Simulation summary

The band of the O-H stretch of weakly hydrogen-bonded OH bonded to Si (one mode per cell) at the reacting site after the step O-SiMe3* + AlMe2(OiPr) → O-AlMe(OiPr)* + SiMe4 (earlier: SiMe3(NMe2) binds at O-H and loses NMe2 as HNMe2) on α-cristobalite SiO2(101) surface with 4.9 single silanol groups per nm² (cell area 1.6 nm²) was studied in rev-vdW-DF2 (remark: not checked against measurements; the product may have lower forms), where its infrared intensity (per cell, field normal to the surface) equals 18 km/mol.

The band of the N-H stretch of weakly hydrogen-bonded NH bonded to two Si (2 modes per cell) at the reacting site before the step N-H* + SiHCl3 → N-SiHCl2* + HCl on β-Si3N4(0001) with 6.0 NH2 and 6.0 NH per nm² (1.5 nm² cell) was studied in r²SCAN+rVV10 (remark: not checked against measurements), where its infrared intensity (per cell, field normal to the surface) equals 22 km/mol.